Simulation summary

formula; space group; system; functional; remark; E_f [eV]
Ba2Pd3In; R-3m; neutral indium-on-barium antisite, supercell size: 24 atoms, reference: pure elements; HSE06; doubtful: it includes the strain energy of another functional's geometry; -0.18